DFT results

hexagonal La2O3 (P-3m1), Zn on La's site, charge +1, spin 1, about Cs symmetry, nucleus: La with 7 O at 2.34 to 2.77 Å, 2.76 Å from the atom with the most spin; HSE06 (remark: a lower, rearranged state exists); spin-up minus spin-down electron count in the atom's Voronoi cell -0.009 electrons; p contribution to the site's PAW-sphere spin magnetisation -0.001 electrons; integrated d spin density inside the atomic PAW sphere -0.004 electrons; f component of the site's PAW-sphere spin magnetisation -0.001 electrons
m-ZrO2, Ge_Zr–Nb_Zr, charge -2, spin 1/2, about C1 symmetry, nucleus: Nb with 7 O at 2.00 to 2.28 Å, part of the defect and with the most spin; DD-PBE0 on HSE06 geometries; spin-up minus spin-down electron count in the atom's Voronoi cell 0.748 electrons
zincblende InP (F-43m), N_P–v_P, charge 0, spin 1/2, about C1 symmetry, nucleus: P with 4 In at 2.54 to 2.63 Å, 6.3 Å from the atom with the most spin; r²SCAN on HSE06 geometries (remark: this charge is never the stable one); spin-up minus spin-down electron count in the atom's Voronoi cell 0.011 electrons
tetragonal SrTiO3 (I4/mcm), Ni_Ti, charge -2, spin 1, about C4h symmetry, nucleus: Ni with 6 O at 2.04 Å, part of the defect and with the most spin; HSE06 (remark: some of the distortion may be the host's own); spin-up minus spin-down electron count in the atom's Voronoi cell 1.737 electrons; spin-up minus spin-down s occupation in the atom's PAW sphere 0.003 electrons; p contribution to the site's PAW-sphere spin magnetisation 0.001 electrons; integrated d spin density inside the atomic PAW sphere 1.724 electrons
4H-SiC, Ta_Si, 4H polytype, charge -1, spin 1, on the quasi-cubic site of Si, about C3v symmetry, nucleus: Ta with 5 C at 2.07 to 2.77 Å, part of the defect and with the most spin; r²SCAN on HSE06 geometries; spin-up minus spin-down electron count in the atom's Voronoi cell 1.010 electrons
zincblende SiGe, P_Ge–P_Si, an ordered alloy, charge +1, spin 1/2, about C3v symmetry, nucleus: Si with 4 Ge at 2.39 to 2.40 Å, 3.87 Å from the atom with the most spin, mean of 3 alike; HSE06; spin-up minus spin-down electron count in the atom's Voronoi cell 0.019 electrons; spin-up minus spin-down s occupation in the atom's PAW sphere 0.002 electrons; p contribution to the site's PAW-sphere spin magnetisation 0.004 electrons; integrated d spin density inside the atomic PAW sphere 0.001 electrons
zincblende GaAs, Si_Ga–H_i, charge +1, spin 1/2, about C3v symmetry, nucleus: Ga with 4 As at 2.44 to 2.46 Å, 5.88 Å from the atom with the most spin, mean of 3 alike; DD-PBE0 on HSE06 geometries (remark: this charge is never the stable one); spin-up minus spin-down electron count in the atom's Voronoi cell 0.013 electrons
HfZrO4 (Pc), Au_Hf, polar orthorhombic phase, Hf and Zr in alternate (001) planes, charge 0, spin 1/2, about C1 symmetry, nucleus: Hf with 7 O at 2.05 to 2.25 Å, 4.56 Å from the atom with the most spin; PBEsol on HSE06 geometries; spin-up minus spin-down electron count in the atom's Voronoi cell 0.000 electrons
monoclinic HfO2 (P21/c), Lu on Hf's site next to Si on Hf's site, charge 0, spin 1/2, about C1 symmetry, nucleus: Lu with 7 O at 2.13 to 2.85 Å, part of the defect, 4.64 Å from the atom with the most spin; HSE06 (remark: a lower, rearranged state exists); spin-up minus spin-down electron count in the atom's Voronoi cell 0.003 electrons; p contribution to the site's PAW-sphere spin magnetisation 0.001 electrons; f component of the site's PAW-sphere spin magnetisation 0.001 electrons
zincblende GaP (F-43m), Te_P–H_i, charge +1, spin 1/2, about Cs symmetry, nucleus: P with 4 Ga at 2.36 Å, 2.36 Å from the atom with the most spin; r²SCAN on HSE06 geometries (remark: this charge is never the stable one); spin-up minus spin-down electron count in the atom's Voronoi cell 0.041 electrons
wurtzite AlN, Hf_Al–Li_Al, charge 0, spin 1/2, about C1 symmetry, nucleus: Al with 4 N at 1.87 to 1.89 Å, 1.89 Å from the atom with the most spin, the lower in isotropic coupling's size of 2 such; HSE06; spin-up minus spin-down electron count in the atom's Voronoi cell -0.001 electrons; spin-up minus spin-down s occupation in the atom's PAW sphere -0.003 electrons; p contribution to the site's PAW-sphere spin magnetisation -0.005 electrons; integrated d spin density inside the atomic PAW sphere 0.004 electrons
diamond cubic Si, Te_Si–Zn_Si, charge +1, spin 1/2, about Cs symmetry, nucleus: Zn with 3 Si at 2.32 to 2.39 Å and 1 Te at 2.69 Å, part of the defect, 2.39 Å from the atom with the most spin; HSE06 (remark: probably depends on the cell's size); spin-up minus spin-down electron count in the atom's Voronoi cell 0.111 electrons; spin-up minus spin-down s occupation in the atom's PAW sphere -0.003 electrons; p contribution to the site's PAW-sphere spin magnetisation 0.058 electrons; integrated d spin density inside the atomic PAW sphere 0.007 electrons